Simulation summary

1. ferroelectric Pca2_1 ZrO₂(001) film sandwiched between Mo(110) electrodes under short-circuit conditions, 8 cation planes thick, bcc Mo strained to fit the film, abrupt single-domain model, polarization counted from cubic fluorite, with 1/2 O removed and 1/2 N added for each outermost cation at its top interface, polarized away from the top interface, at the interface that the polarization points away from: r2SCAN+rVV10 (remark: not checked against measurements) area-normalised count of contacts from film oxygen to electrode molybdenum 8.8 per nm², minimum d(O–Mo) across the interface (film O, electrode Mo) 2.07 angstrom, average length of interfacial contacts between O atoms of the film and Mo atoms of the electrode 2.16 angstrom, area-normalised count of contacts from film nitrogen to electrode molybdenum 11.3 per nm², minimum d(N–Mo) across the interface (film N, electrode Mo) 2.07 angstrom, average length of interfacial contacts between N atoms of the film and Mo atoms of the electrode 2.13 angstrom
2. ferroelectric Pca2_1 Hf₀.₅Zr₀.₅O₂(111) film sandwiched between Ru(0001) electrodes under short-circuit conditions, 6 cation planes thick, ordered alloy, hcp Ru strained to fit the film, abrupt single-domain model, polarization counted from cubic fluorite, with Mo in place of the metal of the electrode's first plane at its top interface, polarized toward the top interface, at the interface that the polarization points toward: r2SCAN+rVV10 (remark: not checked against measurements) area-normalised count of contacts from film oxygen to electrode molybdenum 17.7 per nm², minimum d(O–Mo) across the interface (film O, electrode Mo) 2.16 angstrom, average length of interfacial contacts between O atoms of the film and Mo atoms of the electrode 2.26 angstrom, area-normalised count of contacts from film zirconium to electrode molybdenum 19.9 per nm², minimum d(Zr–Mo) across the interface (film Zr, electrode Mo) 2.83 angstrom, average length of interfacial contacts between Zr atoms of the film and Mo atoms of the electrode 3.36 angstrom